Calculated properties

A Zn atom (bonded to 4 O at 1.94 to 2.07 Å) in amorphous InGaZnO4 with a low mass density of 5.24 g cm⁻³ (defect-free, quenched sample 4) was studied in r2SCAN meta-GGA (remark: such values missed their lab check; a learned potential made the glass), where its quadrupole coupling C_Q of ⁶⁷Zn equals 20.3 MHz and its field-gradient asymmetry η equals 0.62.